Simulation summary

Crystal & Symmetry & System & Functional & Remark & Result \\
\hline
Pd$_{6}$CuZn$_{2}$ & #69 & (100) face, film thickness 8.0 Å & vdW-DF-cx & doubtful & N(E) within ~0.2 eV of E$_{F}$ 0.596 states/eV per atom \\
Ag$_{2}$Cu & #129 & Pt replacing Ag (PtAg) (13-fold site), 1/16 substitution & r2SCAN & - & N(E) within ~0.4 eV of E$_{F}$ 0.275 states/eV per atom \\
NaSrLaF6 & P3 & neutral H interstitial, 27-atom cell, from the pure elements & HSE06 & doubtful: it includes the strain energy of another functional's geometry & ΔE$_{f}$ 2.75 eV \\
Hf3Pd4Ge2Si2 & C2/m & - & HSE06 & - & N(E) within ~0.4 eV of E$_{F}$ 0.227 states/eV per atom \\
cesium trifluoromethoxide & #14 & N replacing O (NO), 1/4 substitution & r2SCAN+D4 & - & calculated E$_{LUMO}$ − E$_{HOMO}$ 1.674 eV \\
Ti$_{3}$GaO$_{6}$ & #146 & - & optB88-vdW & - & magnetic moment 0.28 μB per atom \\
SrIn$_{5}$ & #191 & (10$\bar{1}$0) face, film thickness 4.5 Å & PBEsol & doubtful & electron work function 4.09 eV \\
TiNbGaC & #187 & - & r2SCAN & - & ΔE$_{f}$ -0.79 eV atom⁻¹ \\
TaMo3Ir8Co4 & Cm & - & r2SCAN & - & N(E) within ~0.4 eV of E$_{F}$ 0.706 states/eV per atom; excess enthalpy over a mechanical mixture of Ama2 TaIr$_{2}$Co and Ama2 MoIr$_{2}$Co -3.457 meV/atom \\
AcCuF$_{6}$ & #166 & (11$\bar{2}$0) face, film thickness 10.7 Å & PBEsol & - & surface energy per unit area 0.34 J/m² \\
BaCuTeO$_{6}$ & #149 & (11$\bar{2}$0) face, film thickness 7.7 Å & SG4 & - & N(E) within ~0.2 eV of E$_{F}$ 0.676 states/eV per atom \\
La$_{2}$FeIn$_{8}$ & #123 & Mn replacing Fe (MnFe), 1/4 substitution & PBEsol & not the ground state & substitutional energy 0.00 eV \\